non-crystalline InGaZnO4, O atom (bonded to 1 In and 2 Ga; 3.37 Å from the defect) at an O vacancy holding one H (charge -1; as H on metal; the missing O was bonded to 3 In and 1 Zn; nearest metals Zn at 1.6 Å, In at 1.9 Å, In at 2.4 Å, In at 2.4 Å and Ga at 3.5 Å) by LAK on r²SCAN geometries (remark: such values missed their lab check; a learned potential made the glass; metals trap two of the electrons, and in HSE06 such forms are almost never as stable as charge +1) => ¹⁷O QCC (C_Q) 4.95 MHz